| crystal | symmetry | functional | RPA-induced shrinkage [%] |
|---|---|---|---|
| Li2NbO3 | No. 71 | derived from ABINIT (r2SCAN) and from the RPA on the volume (on r2SCAN's orbitals) | -0.1 |
| Li2PbGeS4 | No. 121 | derived from our DFT code (r2SCAN) and from the RPA on the volume (on r2SCAN's orbitals) | 2.5 |